DFT results

1. bare Ge(100), with buckled dimers (p(2×2)), Cl atom (in ClH2Si; bonded to Si) of reacted SiH2Cl2 (split into ClH2Si (on Ge) and Cl (on Ge)), coverage 0.78 per nm²: HSE06 ΔSCF on r²SCAN+rVV10 geometries (remark: its lab check passed, but had no case like this; other products may be lower) Cl 2p3/2 XPS peak position on a binding-energy scale zeroed at the adsorbate-free surface's vacuum level and calibrated with one measured line 204.34 eV
2. bare Ir(111), Cl atom (in Cl3MoO; bonded to Mo, and to Ir of the surface; Cl-Mo 2.51 Å, Cl-surface Ir 2.40 Å) of reacted MoOCl4 (split into Cl3MoO (on Ir) and Cl (on Ir)), coverage 0.98 per nm²: PBEsol ΔSCF on r²SCAN+rVV10 geometries (remark: its lab check passed, but had no case like this; other products may be lower) E_B(Cl 2p3/2) (E_F = 0, calibrated to one experimental line) 198.31 eV
3. bare monoclinic HfO2(-111), Cl atom (in Cl2Hf; bonded to Hf) of the adsorbed product of the step HfCl3* → HfCl2* + Cl* (earlier: HfCl4 dissociates at its bond to Cl), coverage 0.76 per nm²: PBEsol ΔSCF on r²SCAN+rVV10 geometries (remark: its lab check passed, but had no case like this; the product may have lower forms) Cl 2p3/2 XPS peak position on a binding-energy scale zeroed at the adsorbate-free surface's vacuum level and calibrated with one measured line 203.87 eV
4. β-Si3N4(0001) slab terminated by 6.0 NH2 and 6.0 NH per square nanometer of surface, Cl atom (bonded to Al; accepting an H bond from N; one of 2 alike) of intact adsorbed AlMeCl2, at a coverage of 0.67/nm²: HSE06 ΔSCF on r²SCAN+rVV10 geometries (remark: its lab check passed, but had no case like this) Cl 2p3/2 XPS peak position on a binding-energy scale zeroed at the adsorbate-free surface's vacuum level and calibrated with one measured line 202.88 eV
5. Ru(0001) slab with an ordered (2×2) overlayer of O adatoms in threefold hcp positions (¼ monolayer), Cl atom (bonded to 3 Ru of the surface) of adsorbed atomic Cl, at a coverage of 0.99/nm²: PBEsol ΔSCF on r²SCAN+rVV10 geometries E_B(Cl 2p3/2) (E_F = 0, calibrated to one experimental line) 198.81 eV
6. clean CoSi2(111) with the surface stacking sequence Si/Co/Si, Cl atom (in Cl5Si2; bonded to Si; one of 5 alike) of reacted Si2Cl6 (split into Cl5Si2 (on Co) and Cl (on Co and Si)), at a coverage of 0.91/nm²: r²SCAN ΔSCF on r²SCAN+rVV10 geometries (remark: its lab check passed, but had no case like this; other products may be lower; a charge-transfer final state, so the main line may lie higher) E_B(Cl 2p3/2) (E_F = 0, calibrated to one experimental line) 199.08 eV
7. clean (110)-oriented RuAl surface, Cl atom (bonded to W, and to Ru of the surface; Cl-W 2.42 Å, Cl-surface Ru 2.44 Å) of intact adsorbed WOCl4, at a coverage of 1.00/nm²: PBEsol ΔSCF on r²SCAN+rVV10 geometries (remark: its lab check passed, but had no case like this; at best metastable, as a reacted form is lower) E_B(Cl 2p3/2) (E_F = 0, calibrated to one experimental line) 198.69 eV
8. bare Rh(111), Cl atom (bonded to 3 Rh of the surface) of the adsorbed product of the step TiCl4 → TiCl3* + Cl*, coverage 1.01 per nm²: RPBE ΔSCF on r²SCAN+rVV10 geometries (remark: its lab check passed, but had no case like this; the product may have lower forms) E_B(Cl 2p3/2) (E_F = 0, calibrated to one experimental line) 198.61 eV